crystal & symmetry & case & method & result \\
\hline
Y2RhIrB2N2 & P-4m2 & 193Ir Mössbauer spectrum & r²SCAN & Ir Mössbauer isomer shift with respect to iridium metal 0.93 mm/s \\
IrMgSrO$_6$ & P312 & Ir-193 Moessbauer spectrometry & r²SCAN & Ir Mössbauer isomer shift with respect to iridium metal 2.42 mm/s \\
PtIr$_2$La$_6$ & P$\bar{3}$1m & Ir-193 Moessbauer spectrometry & r²SCAN & Ir Mössbauer isomer shift with respect to iridium metal 3.78 mm/s \\
Na3IrH6 & Pnma & 193Ir Mössbauer spectrum & r²SCAN & Ir Mössbauer isomer shift with respect to iridium metal 0.13 mm/s \\
YIrCu4 & F-43m & 193Ir Mössbauer spectrum & r²SCAN & Ir Mössbauer isomer shift with respect to iridium metal -0.26 mm/s; quadrupole splitting ΔE$_Q$ of Ir 0.00 mm/s \\
Ir$_2$MgSc$_2$ & Immm & Ir-193 Moessbauer spectrometry & r²SCAN & Ir Mössbauer isomer shift with respect to iridium metal 1.75 mm/s \\
MgTiNiIr & F-43m & 193Ir Mössbauer spectrum & r²SCAN & Ir Mössbauer isomer shift with respect to iridium metal 1.69 mm/s; quadrupole splitting ΔE$_Q$ of Ir 0.00 mm/s \\
Mn4NiIrAl2 & P-4m2 & 193Ir Mössbauer spectrum & r²SCAN & Ir Mössbauer isomer shift with respect to iridium metal 0.52 mm/s \\
Pd$_3$IrCa$_2$Ge$_4$ & P$\bar{4}$m2 & Ir-193 Moessbauer spectrometry & r²SCAN & Ir Mössbauer isomer shift with respect to iridium metal -0.32 mm/s \\
CuIr$_2$Sr$_2$ & Immm & Ir-193 Moessbauer spectrometry & r²SCAN & Ir Mössbauer isomer shift with respect to iridium metal 2.05 mm/s \\
WIr2Zn2 & Cmmm & 193Ir Mössbauer spectrum & r²SCAN & Ir Mössbauer isomer shift with respect to iridium metal 0.34 mm/s \\
IrVTi$_2$ & Ama2 & Ir-193 Moessbauer spectrometry & r²SCAN & Ir Mössbauer isomer shift with respect to iridium metal 2.14 mm/s \\
Ti2IrGa & Cmmm & 193Ir Mössbauer spectrum & r²SCAN & Ir Mössbauer isomer shift with respect to iridium metal 1.25 mm/s \\
IrRuCoW & Pmmm & Ir-193 Moessbauer spectrometry & r²SCAN & Ir Mössbauer isomer shift with respect to iridium metal 1.24 mm/s \\
Pt$_2$IrLa$_4$ & C2/m & Ir-193 Moessbauer spectrometry & r²SCAN & Ir Mössbauer isomer shift with respect to iridium metal 3.20 mm/s \\
Au$_2$IrSr$_6$ & Pnnm & Ir-193 Moessbauer spectrometry & r²SCAN & Ir Mössbauer isomer shift with respect to iridium metal 2.88 mm/s \\
GaIrLi$_2$ & F$\bar{4}$3m & Ir-193 Moessbauer spectrometry & r²SCAN & Ir Mössbauer isomer shift with respect to iridium metal 0.69 mm/s; quadrupole splitting ΔE$_Q$ of Ir 0.00 mm/s \\
IrGe$_2$ & C2/m & Ir-193 Moessbauer spectrometry & r²SCAN & Ir Mössbauer isomer shift with respect to iridium metal -0.20 mm/s \\
Zr2IrSi2 & P4/mbm & 193Ir Mössbauer spectrum & r²SCAN & Ir Mössbauer isomer shift with respect to iridium metal 0.00 mm/s \\
IrRhRbSb$_2$ & I$\bar{4}$m2 & Ir-193 Moessbauer spectrometry & r2SCAN+rVV10 & Ir Mössbauer isomer shift with respect to iridium metal -0.66 mm/s \\
IrAlScO$_6$ & P$\bar{3}$1c & Ir-193 Moessbauer spectrometry & r²SCAN & Ir Mössbauer isomer shift with respect to iridium metal 0.80 mm/s \\
La4IrGe2 & C2/m & 193Ir Mössbauer spectrum & r²SCAN & Ir Mössbauer isomer shift with respect to iridium metal 3.34 mm/s \\
Ti2Fe2IrPtAl2 & P-4m2 & 193Ir Mössbauer spectrum & r²SCAN & Ir Mössbauer isomer shift with respect to iridium metal 1.07 mm/s \\
IrZr$_2$Si & P2$_1$/m & Ir-193 Moessbauer spectrometry & r²SCAN & Ir Mössbauer isomer shift with respect to iridium metal 2.07 mm/s \\